OFR2 predicts that orthorhombic Ti2LaSrO6 [Pmn21] has a density of states within about 0.4 eV of the Fermi level of 0.297 states/eV per atom.
PBEsol predicts that tetragonal In2ZnTi [P4/mmm] has a formation energy of -0.16 eV per atom.
PET-OMat-S (machine-learned potential) gives Y2CoNi3Si2Ge2 [I212121] a formation energy of -0.74 eV per atom.
MS0 gives Bi_{Se} (site 2 of 3) in a sheet of Ta2NiSe6 (1 in every 18 substituted) a density of states within about 0.4 eV of the Fermi level of 0.245 states/eV per atom.